Calculated properties

Task: estimate the r²SCAN+rVV10 result for a single Ru atom adsorbed at a close-packed step of Nb(110) (remark: this method missed its lab check on barriers; the adatom is metastable, as it's lower once it enters or rearranges the surface; the slab's magnetism may be an artefact).
Answer: migration barrier along the step bottom, by hopping 0.427 eV